Simulation summary

## KGaAsH (P3m1)
r2SCAN+D3(BJ) results
average volume per atom: 20.7 A^3/atom

## B3 BeS, at a pressure of 3 GPa
MACE-MPA-0 (machine-learned potential) results
average volume per atom: 14.0 A^3/atom